We ran LDA on ordered Si0.5Ge0.5 (P-6m2) and found that its energy of formation is 0.03 eV/atom.
When Sc2IrPd (P4/mmm) is calculated with RPA@PBEsol (remark: doubtful: it includes the strain energy of another functional's geometry), the energy of formation is -1.00 eV/atom.
When CdIn2SnO6 (R-3) is calculated with r2SCAN, the energy of formation is -1.68 eV/atom.
When Hf2Ti4CN5 (P3m1) is calculated with r2SCAN, the energy of formation is -1.77 eV/atom.
When MgZrZn2 (P4/mmm) is calculated with PET-MAD-S 1.6 (machine-learned potential), the energy of formation is -0.23 eV/atom.
We ran rSCAN on Zr6PdSb (Pm-3) and found that its energy of formation is -0.43 eV/atom.
When TiTaN2 (Pmmn) is calculated with WC (remark: doubtful: it includes the strain energy of another functional's geometry), the energy of formation is -1.79 eV/atom.
We ran r2SCAN on SrGa4S7 (C2/c) and found that its energy of formation is -1.12 eV/atom.
When In5AlAs3P3 (P3m1) is calculated with LDA, the energy of formation is -0.25 eV/atom.
When ordered Hf0.5Zr0.5B2 (Pmmm) (periodic 1/1 multilayer) is calculated with RPA@r2SCAN, the energy of formation is -1.05 eV/atom.
We ran r2SCAN on Ca2Pt3Ag (R-3m) and found that its energy of formation is -0.83 eV/atom.
We ran PBEsol on Ti6HfSiC4 (P-6m2) and found that its energy of formation is -0.80 eV/atom.
We ran LDA on In2Ga4AlP7 (Imm2) and found that its energy of formation is -0.38 eV/atom.
When ordered Ba0.75Sr0.25C2 (C2) is calculated with r2SCAN, the energy of formation is -0.18 eV/atom.
When LaGe2 (R-3m) is calculated with HSE06 (remark: doubtful: it includes the strain energy of another functional's geometry), the energy of formation is -0.64 eV/atom.
When As2S2Te (R3m) is calculated with rev-vdW-DF2, the energy of formation is -0.14 eV/atom.